DFT results

Task: estimate the DFT-HSE06 result for InTlKF$_{7}$ [Amm2, no. 38] (remark: doubtful: the cell and its end members may not have kept one structure).
Answer: formation energy referenced to the Cmmm phases of KTl$_{2}$F$_{7}$ and KIn$_{2}$F$_{7}$ 4.325 meV atom⁻¹